Simulation summary

Formula; Symmetry; Case; Method; Strain-induced change in total energy [meV atom⁻¹]; Mean in-plane normal stress in the tension-positive convention [GPa]
ordered Mg0.5Zn0.5Se; No. 156; under biaxial strain of +1.6% in the (0001) plane, other dimensions fixed; PBEsol+D3(BJ); 4.776; 1.927